First-principles data

Q: What does optB88-vdW//rev-vdW-DF2 give for the reaction Cu(dmap)* → Cu* + dmap* on Al/Cu-terminated θ-CuAl2(101) (dmap: 1-dimethylamino-2-propoxide) (remark: this method puts whole depositions too far uphill)?
A: The reaction energy for separately adsorbed reactants and products is -0.21 eV.

Q: What does r2SCAN+rVV10//rev-vdW-DF2 give for the elementary step Al(CH₃)₂(ads) + ZrCl₄(ads) → Al(CH₃)₂Cl(ads) + ZrCl₃(ads) on Al-terminated D0_23 ZrAl₃(110) (remark: this method puts whole depositions too far uphill)?
A: The reaction energy for separately adsorbed reactants and products is 0.51 eV.

Q: What does PBE0-D3(BJ) on r2SCAN+rVV10 geometries give for the reaction Si-N + HBr → Si-Br + H-N of one molecule with one Si-N bond in a-SiOCN containing 11 at.% H (Si₄₀O₄₀N₁₈C₁₀H₁₄ cell) (site-averaged over 3 representative bonds) (remark: the same calculation in r2SCAN+rVV10 missed its lab check on reaction energies; the glass is a bond-switching model; many such bonds gave no path; at some sites the attacked bond doesn't fully break)?
A: The ΔE_rxn (vs. free molecule + empty glass, negative = favourable) is 0.68 eV.

Task: estimate the r2SCAN on r2SCAN+rVV10 geometries result for the reaction C-C + HBr → C-Br + H-C of one molecule with one C-C bond in a-C:H with 36 at.% H (modeled as C₉₆H₅₄) (lowest obtained in a survey of bonds of the same type) (remark: the same calculation in r2SCAN+rVV10 missed its lab check on reaction energies; the glass is a bond-switching model; the search may have missed a lower form).
Answer: ΔE_rxn (vs. free molecule + empty glass, negative = favourable) -0.67 eV

Q: What does r2SCAN+rVV10//rev-vdW-DF2 give for the decomposition of chemisorbed or physisorbed HfHNF to surface-bound HfNF and H on Hf/N-terminated HfN(100) (remark: this method puts whole depositions too far uphill)?
A: The reaction energy for separately adsorbed reactants and products is 0.48 eV.

Q: What does optB88-vdW//rev-vdW-DF2 give for N₂H₄* → 2 NH₂* over rhodium(211) bearing 1.7 (EtCp) per nm² (cell cross-section 1.78 nm^2) (remark: not checked against measurements)?
A: The reaction energy for separately adsorbed reactants and products is -2.26 eV.

Q: What does rev-vdW-DF2 give for the reaction SiN(CH3)2* → N(CH3)2* + Si* on Si/Ti-terminated Ti5Si3(0001) (remark: not checked against measurements; the program warned about an electronic state)?
A: The reaction energy for separately adsorbed reactants and products is -0.31 eV.

Task: estimate the r2SCAN+rVV10//rev-vdW-DF2 result for the reaction Mo(NH3)Br* → MoBr* + NH3* on Mo/N-terminated β-Mo2N(001) (remark: this method puts whole depositions too far uphill; the program warned about an electronic state).
Answer: reaction energy for separately adsorbed reactants and products 0.06 eV